According to PET-OMat-S (machine-learned potential), the (10-11) surface of LaGa2 (P6/mmm) (5.7 Å film) has a surface formation energy of 0.77 J m⁻². At the GGA-PBEsol level, a (1 0 0)-oriented surface of tetragonal LiMnPO4 (I-4, No. 82) (12.1 Å film) shows a surface formation energy of 0.62 J m⁻².